Calculated properties

According to r²SCAN, the (001) surface of Mn3Pt [I4/mmm] (ending in MnPt over 2 Mn) has a work function φ of 4.05 eV.

According to r²SCAN, the (001) surface of Ca2NiRuO6 [C2/m] (ending in Ni over O) has a work function φ of 4.16 eV.

According to r²SCAN, the (110) surface plane of Nb5 O17 Sr5 [Pnnm] (outermost layer O (out of Sr2O2), subsurface O (out of Nb2O4), SrO (out of SrO2), O, Sr, Nb, 3 O, Nb (out of NbO) and Sr2O2) has a work function φ of 3.27 eV.

According to r²SCAN, the (103) surface plane of La1 Pd2 Si2 [I4/mmm] (outermost layer Pd, subsurface Si) has a work function φ of 3.71 eV.

At the r²SCAN level, the (01-12) surface plane of Ni4 O8 Zn1 [R-3m] (outermost layer O, subsurface Ni2O2) shows a work function φ of 6.47 eV.

At the r2SCAN+rVV10 level, the (010) surface plane of Cd1 Cu2 Se1 Sn1 Te3 [Cm] (outermost layer Cu, subsurface 2 Te) shows a work function φ of 5.33 eV.

At the r²SCAN level, the (210) surface plane of B2 Ir5 Mg2 Si1 [P4/mbm] (outermost layer MgIrSi (out of Mg2Ir3Si), subsurface Mg) shows a work function φ of 4.58 eV.

According to r²SCAN, the (111) surface of Th6Mn23-type Zr6Fe23 [Fm-3m] (ending in Fe over 3 Fe) has a work function φ of 4.00 eV.

At the r²SCAN level, the (001) surface plane of Ru1 Y2 Zn1 [P4/mmm] (outermost layer Y, subsurface Ru) shows a work function φ of 3.05 eV.

At the r²SCAN level, the (112) surface plane of Al1 Au2 In1 Sr1 [P4/nmm] (outermost layer Al, subsurface Au) shows a work function φ of 3.70 eV.

According to r2SCAN+rVV10, the (0001) surface of HgSnSe [P3m1] (ending in Hg over Sn) has a work function φ of 3.33 eV.

According to r2SCAN+rVV10, the (110) surface plane of Po1 Yb1 [Fm-3m] (outermost layer Po1 Yb1, subsurface Po1 Yb1) has a work function φ of 3.09 eV.